compound; space group; method; remark; me* [mₑ]
Cs4ZnSb2; R-3m; r²SCAN+SOC; -; 0.29
MgCd3S3Se; Cm; r²SCAN+D3(BJ); -; 0.18
CdZn3Se3Te; R3m; PBEsol+U; -; 0.10
H2InBr5; P1; r²SCAN+D3(BJ); -; 0.69
ScCdAlO4; R3m; r²SCAN; -; 0.50
Na2B2ZrO6; R-3m; TASK; -; 1.24
CaSiPAs; I212121; PBEsol; doubtful; 0.48
Al3PAsSb; P3m1; r²SCAN; -; 0.33
LuScGe2O7; C2; optB88-vdW; -; 0.45
KAgF2; P63/mmc; PBEsol; -; 0.54
RbLiBr2; Immm; vdW-DF2; -; 0.37
Bi3SbO4F4; Cm; HSE06+D3(BJ); -; 0.55